Computed values

We ran HSE06 ΔSCF on r²SCAN+rVV10 geometries on a surface Ga atom (bonded to 3 O, and to O of the adsorbate; 0.2 Å below the adsorbate-free surface's top heavy atom) beside intact adsorbed hexafluoroacetylacetone (enol) on adsorbate-free β-Ga2O3(010) (coverage 0.73 per nm²) (remark: its lab check passed, but had no case like this; the surface is metastable, as it has a lower form; its calibration, in a metal, may not carry over; at best metastable, as a reacted form is lower; a bond of the surface opens) and found that its core-level Ga 2p3/2 binding energy (from the vacuum level of the adsorbate-free surface, calibrated to one measured line) is 1123.27 eV.